When a surface Ni atom (bonded to 5 Si, and to Cl of the adsorbate; level with the adsorbate-free surface's top heavy atom) beside reacted MoCl5 (split into Cl4Mo (on Ni and Si) and Cl (on Si)) on bare (010) surface of NiSi (space group Pnma, b < a and b < c) (surface coverage 0.89 nm⁻²) is calculated with RPBE ΔSCF on r²SCAN+rVV10 geometries (remark: its lab check passed, but had no case like this; the thin slab distorts; the surface is metastable, as it has a lower form; its calibration, in a metal, may not carry over; other products may be lower), the core-level Ni 2p3/2 binding energy (from the Fermi level, calibrated to one measured line) is 852.51 eV.